DFT results

compound  case  theory  remark  segregation energy from the same defect in bulk NiSi2 (negative if bound) [eV]
diffusion of the Ni self-interstitial along the metastable form of the coincidence interface of Si-terminated NiSi2(111) with N-terminated TiN(111)  matched at 7:12 surface cells, rotated by 10.9°, TiN strained by -2.8% and -2.8%  RPBE  the same calculation in r2SCAN missed its lab check; an idealized interface; the defect's lowest form includes an antisite, and might come apart; the clean interface may be only metastable  -1.77
diffusion of the Si vacancy along the Σ5 (310)[001] symmetric tilt grain boundary in fluorite NiSi2  -  RPBE  not checked against measurements  0.17